Computed values

hydroxylated α-cristobalite SiO2(101) with 4.9 single silanols per nm², reaction O-H* + V(NEtMe)4 → O-V(NEtMe)3* + HNEtMe (first ligand exchange), 1.63 nm² slab cell by r²SCAN+rVV10 (remark: this method missed its lab check on barriers; a barrierless path may exist; a higher saddle may lie on the way; other bonds change too; the saddle covers only a later part of the step; the saddle covers only part of the step) -> reverse activation barrier measured from the adsorbed final state 0.79 eV
S substituting for Si at the coincidence interface of C54 TiSi2(001) with N-terminated TiN(111), one solute atom per 1.38 nm², matched at 7:19 surface cells, rotated by 4.2°, TiN strained by -3.1% and -3.6%, with a the shortest axis and c the longest by DFT (r2SCAN) (remark: this method missed its lab check; an idealized interface, with no sites tried inside the TiN; may depend strongly on the coverage; the host has moments that may be an artifact; the conductor would break within itself first; the fracture surfaces are metastable) -> Rice-Wang embrittlement energy per solute atom, signed negative for embrittlers and positive for cohesion enhancers, solute ending up on the TiSi2 fracture surface -2.16 eV, segregation-induced change in W_sep per unit area (solute staying on the TiSi2 fracture surface) -0.25 J/m2
4H-SiC [P63mc], O on C's site next to Ti on Si's site, 4H polytype, charge +1, spin 1/2, on the hexagonal site of C and the quasi-cubic site of Si, about Cs symmetry, nucleus: Ti with 3 C at 2.00 to 2.14 Å and 1 O at 2.13 Å, part of the defect and with the most spin by hybrid DFT (HSE06) -> Voronoi spin population of the atom 0.859 electrons, atomic s spin population ρ_s (PAW sphere) 0.007 electrons, net p-electron spin within the atom's projector augmented-wave sphere 0.005 electrons, N_d↑ − N_d↓ in the atom's PAW sphere 0.796 electrons
adsorbed CH2CC on Co/Si-terminated CoSi2(110) by rev-vdW-DF2 -> shortest C–Si bond length between adsorbate and surface 1.83 Å, shortest C–Co bond length between adsorbate and surface 2.06 Å, longest C-C bond length in the adsorbate 1.44 Å, C-H bond length of the adsorbed species 1.10 Å
metathesis reaction HfI4 + SiH(CH3)3 → HfHI3 + SiI(CH3)3 in the gas phase by transition-state theory with Eckart tunneling on ωB97M-V//ωB97X-D3(BJ) (remark: not checked against measurements) -> log10 of the per-collision reaction probability at 100 °C in the high-pressure limit -18.4, log10 of the per-collision reaction probability at 200 °C in the high-pressure limit -15.7, log10 of the per-collision reaction probability at 300 °C in the high-pressure limit -13.9, log10 of the per-collision reaction probability at 400 °C in the high-pressure limit -12.6
bare Rh(111), Br atom (bonded to Ti, and to Rh of the surface) of intact adsorbed TiBr4, coverage 1.01 per nm² by r²SCAN ΔSCF on r²SCAN+rVV10 geometries (remark: not checked against measurements; partly dissociated, with a bond stretched by over 18%) -> ΔBE(Br 3d5/2) vs. Br bonded to Ti in TiBr4(g) (adsorbate-free surface work function Φ added) -2.11 eV, Br 3d5/2 BE shift, initial-state part (adsorbate-free surface WF added, reference: Br bonded to Ti in gas-phase TiBr4) 0.20 eV, Br 3d5/2 BE shift due to final-state effects, referenced to Br bound to Ti in TiBr4 vapor (WF of the adsorbate-free surface added to the BE) -2.31 eV
hexagonal La2O3 with a bare (0001) surface, surface O atom (bonded to 3 La, and to C of the adsorbate; 0.4 Å above the adsorbate-free surface's top heavy atom) beside intact adsorbed acetylacetone (enol), 0.83 nm⁻² coverage by r²SCAN ΔSCF on r²SCAN+rVV10 geometries (remark: its lab check passed, but had no case like this; the substrate's O line converged slowly; at best metastable, as a reacted form is lower; a little less sure, as it converged slowly) -> O 1s binding energy shift relative to the substrate peak 2.03 eV, final-state (screening) contribution to the O 1s binding energy shift from the substrate line 0.76 eV
SiH3N(CH3)2* → SiH2N(CH3)2* + H* on the Si-terminated tetragonal MoSi2(112) surface with 1.8 C6H6/nm² preadsorbed, simulation cell of 1.65 nm² in the surface plane by harmonic transition-state theory on r²SCAN+rVV10//rev-vdW-DF2 (remark: the same calculation in rev-vdW-DF2 missed its lab check on clean surfaces' barriers; the barrier may be too high, as the path starts above the reactants' lowest state; any barrier to entering the layer is left out; may be too fast, as any rise to the separated fragments isn't counted) -> common logarithm of the reaction probability per surface collision from the gas phase at 300 °C, layer blocking not included -3.9
the reaction iPr-dad* + O* → CH3CH(CH3)NCHCHNC(CH3)CH3* + OH* on Ni(111), iPr-dad: 1,4-diisopropyl-1,4-diazabutadiene by rev-vdW-DF2 (remark: not checked against measurements) -> reaction energy for separately adsorbed reactants and products 0.05 eV
hydroxylated m-HfO2(001) at a bridging OH coverage of 7.6 nm⁻², O atom (in MoO2; bonded to Mo, and to Hf of the surface) of the adsorbed product of the step O-H* + O-MoO2Cl* → (O)2MoO2* + HCl (earlier: MoO2Cl2 binds at O-H and loses Cl as HCl), 0.95 nm⁻² coverage by HSE06 ΔSCF on r²SCAN+rVV10 geometries (remark: not checked against measurements; the product may have lower forms) -> chemical shift ΔE_b of the oxygen 1s binding energy relative to oxygen bonded to molybdenum in MoO2Cl2 vapour -2.77 eV
gaseous SnMe3, name: trimethyltin by binary-encounter-Bethe (BEB) theory on G0W0 levels//ωB97X-D3(BJ) (remark: not checked against measurements) -> σ_ion (total, electron impact, 8 eV) 0.0944 Å², σ_ion (total, electron impact, 10 eV) 0.496 Å², σ_ion (total, electron impact, 12 eV) 1.39 Å², σ_ion (total, electron impact, 15 eV) 3.03 Å², σ_ion (total, electron impact, 20 eV) 6.65 Å², σ_ion (total, electron impact, 30 eV) 11.3 Å²
the aqueous cleavage of the Si-O bond of SiF-O at a bridgehead of the cage Si(OSiH2O)3SiH (a cluster model of SiO2) by H3PO4, 3 further explicit waters, etchant at 1 mol/L, associative path by ωB97M-V/SMD//B3LYP-D4 (remark: this method missed its lab check) -> relative electronic energy of the pre-reactive complex (separated reactants set to zero) -32.9 kJ mol⁻¹, electronic energy change from the separated reactants to the first transition state (forming the Si-O bond) -10.8 kJ mol⁻¹, electronic energy of the intermediate adduct with respect to the isolated reactants -21.7 kJ mol⁻¹, electronic energy ΔE_el of the second TS (H transfer with rupture of the Si–O bond) referenced to the infinitely separated reactants -9.2 kJ mol⁻¹, electronic energy ΔE of the product complex referenced to the free reactants -44.8 kJ mol⁻¹